DFT results

| Crystal | Symmetry | Case | Method | Remark | Energy of substitution [eV] |
|---|---|---|---|---|---|
| YVO<sub>4</sub> | No. 15 | Ta dopant on an Y site (Ta<sub>Y</sub>), 1 in 4 | r²SCAN | - | 3.7 |
| H<sub>2</sub>CuSe<sub>2</sub>O<sub>6</sub> | No. 14 | Al dopant on a Cu site (AlCu), 1 in 4 | rMS-RPBEl | not the ground state; doubtful: it includes the strain energy of another functional's geometry | -4.6 |
| cotunnite-type CaF<sub>2</sub> | - | Gd dopant on a Ca site (GdCa), 1 in 8 | PET-OMat-S (machine-learned potential) | - | 1.6 |
| NaBGeO<sub>4</sub> | No. 82 | Zn dopant on a Na site (ZnNa), 1 in 8 | HSE06 | doubtful: it includes the strain energy of another functional's geometry | 4.3 |
| Nb3Ir | Pm-3n | Rh substituting for Nb, 1 in 24 | PBEsol | - | 0.1 |
| Sr2PdIn2Sn4 | I4/mmm | La substituting for Sr, 1 in 8 | PET-OMat-S (machine-learned potential) | - | -0.3 |
| InTe | C2/m | Sn substituting for In (site 2 of 3), 1 in 18 | PET-OMat-S+D3(BJ) (machine-learned potential) | - | 0.5 |
| Cu2ZnSnS4 | I-4 | Hf substituting for Cu (site 1 of 2), 1 in 8 | r²SCAN | - | 0.2 |
| TiIrAl<sub>5</sub> | No. 123 | Ru dopant on an Ir site (RuIr), 1 in 4 | PET-MAD-S 1.6 (machine-learned potential) | - | 0.7 |
| SbN2F5 | Immm | As substituting for N, 1 in 8 | r²SCAN+D3(BJ)-ATM | - | 2.9 |
| MgCu2SiSe4 | Pmn21 | Co substituting for Cu, 1 in 8 | r²SCAN | - | 0.6 |
| In7AsSb6 | I-4m2 | Hg substituting for In (site 2 of 4), 1 in 14 | r²SCAN | - | 1.0 |
| Rh<sub>2</sub>ZnSn<sub>4</sub> | No. 166 | Ga dopant on a Zn site (GaZn), 1 in 4 | PET-OMat-S (machine-learned potential) | - | -0.2 |
| Zr<sub>6</sub>Bi<sub>2</sub>As | No. 157 | Y dopant on a Zr site (YZr) (11-fold site), 1 in 18 | PBEsol | - | -0.4 |
| davemaoite (CaSiO<sub>3</sub>) | No. 221 | W dopant on a Ca site (WCa), 1 in 8 | WC | doubtful: it includes the strain energy of another functional's geometry | 11.7 |
| CuAu-type NbIr | - | Mo dopant on a Nb site (MoNb), 1 in 16 | r²SCAN | - | 0.3 |